monoclinic ordered Sn$_{0.25}$Ge$_{0.75}$Se$_{0.75}$Te$_{0.25}$ in Pm, [010] axis strained by +1.5%, remaining dimensions unchanged
functional: rev-vdW-DF2
remark: doubtful
electron effective mass: 0.24 m_0